Calculated properties

crystal; symmetry; system; functional; remark; result
methylated silica glass (SiCOH) with equal numbers of methyl groups and Si atoms (simulation cell Si22C22O33H66); -; reaction Si-CH3 + HCl → Si-Cl + CH4 of one molecule with one Si-CH3 bond, TS at a single typical site (before reaction: bond length 1.84 Å, Si under attack with 3 O and 1 C neighbors, departing C with 3 H and 1 Si at 109°, 112° and 112° to the bond); r2SCAN+rVV10; the glass is a bond-switching model; "Bader charge of the attacked Si 3.16 e; Bader charge of the leaving C -0.40 e; Bader charge of the molecule's Cl -0.70 e; Bader charge of the transferred H 0.05 e"
tungsten disilicide; I4/mmm; C11b structure, (013)[100] shear, all other stress components relaxed; r²SCAN; -; "true shear stress (at 19% shear strain) 30.3 GPa; true shear stress (at 21% shear strain) 29.6 GPa; true shear stress (at 24.5% shear strain) 22.9 GPa"
gas-phase dissociation TaCl3(OEt)⁺ → TaCl3⁺ + OEt; -; -; ωB97M-V//ωB97X-D3(BJ); "not checked against measurements; a structure keeps a stray imaginary mode"; dissociation energy at 0 K 5.69 eV
amorphous In-Ga-Zn-O (In:Ga:Zn = 1:3:2); -; "O atom (neighbours Ga at 1.92 Å (which has 3 O), Ga at 1.99 Å (4 O), Zn at 2.09 Å (5 O), In at 2.29 Å (5 O); 2.83 Å from the defect) at an O vacancy holding one H (charge 0; as H on metal; the missing O was bonded to 2 Ga and 1 Zn; nearest metals Ga at 1.7 Å, Zn at 1.9 Å, Ga at 1.9 Å, Ga at 2.9 Å and Zn at 3.5 Å)"; HSE06 on r2SCAN geometries; "a learned potential made the glass; this form is never the stable one in HSE06"; "net s spin on the atom (in its PAW sphere) 0.005 electrons; net p spin on the atom (in its PAW sphere) 0.031 electrons"
protolysis reaction NbF5(g) + CH3CH(CH3)OH(g) → Nb(CH3CH(CH3)O)F4(g) + HF(g); -; -; ωB97M-V//ωB97X-D3(BJ); -; "Eckart tunneling factor at the highest transition state (100 °C) 1; Eckart tunneling factor at the highest transition state (200 °C) 1; Eckart tunneling factor at the highest transition state (300 °C) 1; Eckart tunneling factor at the highest transition state (400 °C) 1"
gaseous IF5; -; name: iodine pentafluoride; B2GP-PLYP-D3(BJ)//ωB97X-D3(BJ); not checked against measurements; "vertical ionization energy 13.18 eV; adiabatic ionization energy 12.69 eV; vertical electron affinity 0.47 eV; adiabatic electron affinity 2.53 eV; anion vertical detachment energy 4.31 eV"
aqueous Si-Si cleavage reaction between HCl and the Si(SiH3)F2-SiH3 cluster model of silicon; -; with 3 extra water molecules treated explicitly, 1 mol L⁻¹ preassembled etchant, via an associative pathway; ωB97M-V/C-PCM//B3LYP-D4; "this method missed its lab check; in ωB97M-V/SMD it lies below a neighboring minimum, so is no barrier from that side"; Gibbs energy of the first transition state relative to the separated reactants (Si-Cl forms and H transfer, 25 °C) 25.6 kJ/mol
non-crystalline Ga-Zn oxide of metal composition Ga:Zn = 1:5; -; "Zn atom (bonded to 3 O and 1 H; to 4 O without the defect; 1.83 Å from the defect) at an O vacancy holding one H (charge +1; as H on metal; the missing O was bonded to 4 Zn; nearest metals Zn at 1.8 Å, Zn at 1.9 Å, Zn at 1.9 Å, Zn at 2.7 Å and Ga at 3.8 Å)"; LAK on r2SCAN geometries; "such values missed their lab check; a learned potential made the glass"; quadrupole coupling C_Q of ⁶⁷Zn -21.4 MHz
the reaction Ru(acac)3* + O* → Ru(acac)2* + CH3C(O)2CHC(CH3)O* on Ru(0001); -; acac: acetylacetonate; harmonic transition-state theory on optB88-vdW//rev-vdW-DF2; "the same calculation in rev-vdW-DF2 missed its lab check on barriers; the saddle is only one stage's, and another may be higher; DFT didn't follow the whole path"; log10 of the backward rate constant in s⁻¹ (300 °C, per site at unit coverages) 1.7
non-crystalline Ga-Zn oxide of metal composition Ga:Zn = 1:2; -; "Zn atom (bonded to 5 O; 3.25 Å from the defect) at interstitial H (charge -1; as H on metal; nearest metals Zn at 1.6 Å, Zn at 1.7 Å, Zn at 2.9 Å, Ga at 3.0 Å and Zn at 3.2 Å)"; LAK on r2SCAN geometries; "such values missed their lab check; a learned potential made the glass; usually not the lowest form at this charge"; quadrupole coupling C_Q of ⁶⁷Zn -30.0 MHz
3C-silicon carbide; F-43m; Ru_C; r2SCAN with HSE06 band edges; a further charge may be stable; "highest stable charge 2 e; lowest stable charge 0.00 e"
dissociative electron ionisation of an isolated BiF3 molecule into BiF2⁺, atomic fluorine and 2 outgoing electrons; -; -; ωB97M-V//ωB97X-D3(BJ); not checked against measurements; thermochemical threshold energy at 0 K 13.10 eV
one Cl2 molecule on free-standing graphene with a six-atom hole (one ring) whose 6 rim atoms are replaced by O; -; -; r2SCAN+rVV10; "r2SCAN+rVV10 missed its lab check on the few such cases measured; some fragments have no bond to the sheet; one such state, which may not be the lowest"; energy relative to the free gas (dissociated) 0.293 eV
the reaction MoH2Cp2* → MoHCp2* + H* on Mo(110) precovered with 4.6 H per nm²; -; 1.75 nm² cell; harmonic transition-state theory on RPBE//rev-vdW-DF2; may be too fast, as any rise to the separated fragments isn't counted; "log10 of the forward rate constant in s⁻¹ (200 °C) 9.8; log10 of the forward rate constant in s⁻¹ (300 °C) 10.4; log10 of the forward rate constant in s⁻¹ (400 °C) 10.9; log10 of the reaction probability per collision from the gas (300 °C, if the layer doesn't block it) 0.0"
P_Se in a puckered SnSe single layer without substrate; -; -; dielectric-dependent range-separated hybrid r2SCAN; "depends on the cell's size; such values missed their lab check"; "transition level above valence band (+1/0) 0.50 eV; transition level below conduction band (+1/0) 1.69 eV; transition level relative to the vacuum level (+1/0) -4.58 eV"
TiN(111)/o-Hf0.5Zr0.5O2/TiN(111) capacitor with 5.6 excess O atoms/nm²; -; "added F atom (bonded to 1 Zr at 2.24 Å and 3 Ti at 2.26 to 2.42 Å; 1.3 Å outside the electrode's outer plane that the polarization points away from) at F on O's site (1.3 Å outside the electrode's outer plane that the polarization points away from) in a stack"; r2SCAN ΔSCF; "atoms' shifts narrowly missed their lab check; one small model of the interface; the oxide has a head-to-head domain wall; the oxide's binding energies are probably too high"; core-level F 1s binding energy (from the Fermi level, calibrated to one measured line) 686.89 eV
dissociative electron ionisation of an isolated SiHF3 molecule into SiHF2⁺, atomic fluorine and 2 outgoing electrons; -; -; CCSD(T)//ωB97X-D3(BJ); not checked against measurements; thermochemical threshold energy at 0 K 15.41 eV
amorphous In-Ga-Zn-O (In:Ga:Zn = 3:1:2); -; "O atom (neighbours Ga at 1.88 Å (which has 3 O), Zn at 1.96 Å (4 O), In at 2.24 Å (5 O), Zn at 2.31 Å (4 O); 2.24 Å from the defect) at an O vacancy (charge 0; the missing O was bonded to 2 In, 1 Ga and 1 Zn; nearest metals Ga at 1.5 Å, In at 1.9 Å, Zn at 2.0 Å, In at 2.6 Å and Ga at 3.0 Å), 1 eV line broadening, absolute energy scale set by the measured peak of ZnO"; r2SCAN with a full core hole; "such values missed their lab check; a learned potential made the glass"; "onset of the O K-edge absorption (where the cross-section reaches 0.25 Mb) 531.70 eV; centroid of the O K-edge absorption (over 528 to 548 eV) 538.44 eV; peak energy of the O K-edge absorption (1st of 3 peaks) 533.5 eV; peak energy of the O K-edge absorption (2nd of 3 peaks) 537.2 eV; peak energy of the O K-edge absorption (3rd of 3 peaks) 544.0 eV"
SiOCH, modeled as methylated amorphous SiO2 with 2.8 Si-CH3 and 1.4 OH per nm²; -; triisobutylaluminium adsorbed, surface cell area 1.45 nm²; optB88-vdW//r2SCAN+rVV10; "not checked against measurements; crowded by its periodic images; one patch of a glass that a learned potential made; the slab may have a lower form"; molecular adsorption energy (negative if bound) -1.57 eV
trinickel silicide; Pm-3m; carbon trapped by the silicon vacancy, C uptake from CH4 with H2 evolution, at a site bordered by 4 Ni, counting the cost of creating the vacancy by moving one Si to its elemental phase; r2SCAN+rVV10 on rescaled r2SCAN geometries; not checked against measurements; "solution energy (without zero-point energy) 5.73 eV; solution energy (with zero-point energy from r2SCAN) 5.16 eV"
CuAu-I ordered InGaAs2; P-4m2; vacancy of In, net spin 2 μB at charge -1 and 1 μB at charge -2; DD-r2SCAN; "from an extrapolated curve; such barriers missed their lab check, and real ones can be far lower"; classical capture barrier from the configuration-coordinate curves (hole capture at charge -2) 0.37 eV
yttrium-doped ZrO2 in the polar Pca2_1 phase, Y on 6.25% of cation sites with compensating V_O on 1.56% of O sites; -; (001)-oriented film, ε = 0% (biaxial), one Zr30Y2O63 special quasirandom structure, monodomain, x1 along the long cell axis, x3 along P referenced to fluorite; r²SCAN; not checked against measurements; piezoelectric constant d33,f of a clamped film (along its normal) -3.50 pm/V
monoclinic hafnia; -; N_O–Sc_Hf pair, charge +1, at a 3-fold site of O, C1 symmetry, atom: the defect's N, with 1 O, 1 Sc and 1 Hf as neighbours; r²SCAN; -; "on-site force constant (stiffest axis, with all other atoms held) 29.2 eV/Å²; on-site force constant (middle axis, with all other atoms held) 15.5 eV/Å²; on-site force constant (softest axis, with all other atoms held) 5.55 eV/Å²"
free-standing Hf0.5Zr0.5O2 slab (parent phase: tetragonal P42/nmc, orientation: (101), cation layers: 2); -; orientation referred to a 3.6 Å × 3.6 Å × 5.2 Å cell, cation planes alternately Hf and Zr, 4 surface O per 45 Å² on each face replaced with 2 F apiece; PBEsol on r2SCAN+rVV10 geometries; not checked against measurements; energy of the crystal that it was cut from relative to the bulk monoclinic (P21/c) phase 106.6 meV per cation